1. ZnLa₃O (space group #74): DFT (r2SCAN) lattice constant a 7.209 Å, lattice constant b 10.07 Å, lattice constant c 6.949 Å
2. ilmenite-type LN, Fe at the Li position, 1 in 8: r2SCAN+rVV10 (remark: doubtful: the run may have ended in a false, metastable or unconverged electronic or spin state) calculated widest gap near the Fermi level 1.603 eV, calculated gap between filled and empty levels 0.000 eV; vs measured: undoped LiNbO3 (R3c): band gap = 4.0 eV (approximate)
3. Zn₃TeSe₂ (space group #24): SevenNet-l3i5 (machine-learned potential) bulk modulus 58 GPa
4. zinc blende beryllium polonide (space group #216), (110) face, 10.3 Å film: hybrid DFT (HSE06) calculated smallest direct gap 2.544 eV
5. Pd₉MoMg₂ (space group #123), In at the Mg position, 1 in 8: r2SCAN+SOC (remark: doubtful: it includes the strain energy of another functional's geometry) substitution energy -0.10 eV
6. RbK2Br3 (space group P-3m1): DFT (LDA) volume 33.4 Å³ per atom
7. Mn₃B₄ (space group #12): HISS magnetic moment 1.25 μB per atom
8. AgCaAsO₄ (space group #82): hybrid DFT (HSE06) calculated band gap 3.33 eV
9. In₆Ag₆Ca (space group #12), neutral interstitial C, 26-atom cell, from the pure elements: PET-OMAD-S (machine-learned potential) formation energy 3.54 eV
10. BiAuAs (space group #198), (001) face, 9.8 Å film: DFT (r2SCAN) density of states within about 0.2 eV of the Fermi level 0.307 states/eV per atom
11. Al₂ScN₃ (space group #187), neutral Al vacancy (site 3 of 3), 48-atom cell: DD-r2SCANH (remark: doubtful: the moment doesn't fit the electron count, so bands are partly filled on this k-mesh) calculated widest gap near the Fermi level 2.733 eV, calculated gap between filled and empty levels 0.000 eV, net spin moment of the cell 2.5 μB, largest spin moment on one atom 0.465 μB
12. GaHf₂C (space group #194), (112̄0) face, 4.9 Å film: DFT (r2SCAN) surface energy 2.40 J/m²